First-principles data

crystal, system, functional, remark, log10 uptake rate on Cu(111) minus log10 uptake rate on SiOCH at 150 °C, log10 uptake rate on Cu(111) minus log10 uptake rate on SiOCH at 250 °C, log10 uptake rate on Cu(111) minus log10 uptake rate on SiOCH at 350 °C
"bare Cu(111) versus methylated amorphous SiO2 (a model of SiOCH), with 2.8 Si-CH3 and 1.4 OH per nm²", "initial uptake of tetrakis(ethylmethylamido)hafnium with no inhibitor, gas-phase precursor at a pressure of 10 Pa", transition-state theory on rev-vdW-DF2//r²SCAN+rVV10 (no better than guessing on published processes), "this method missed its lab check on sticking probabilities; first steps on ideal surfaces, not a film's selectivity; one patch of a glass that a learned potential made; the slab may have a lower form; this approach missed its lab check on selectivity; uptake on Cu(111) may be too high; uptake on SiOCH may be too high", 0.0, -0.4, -1.5